DFT results

| formula | case | method | remark | smallest Ni-Mo spacing around the Ni solute [Å] | smallest Ni-O spacing around the Ni solute [Å] | Bader charge of the Ni solute [e] | local magnetic moment of the Ni solute from Hirshfeld analysis [μB] | V_Voronoi of the Ni solute [Å3] |
|---|---|---|---|---|---|---|---|---|
| Ni segregant at the O-terminated Mo(110)/SiO2(0001) coincidence interface (SiO2 as α-quartz) | solute at its lowest-energy site, one per 1.19 nm², with SiO2 strained -0.9% and -4.3% to fit a 17:6 surface-cell match at 4.7° rotation | r2SCAN | an idealized interface, with no sites tried inside the SiO2; the partner has distorted | 2.42 | 3.30 | -0.41 | 0.00 | 16.4 |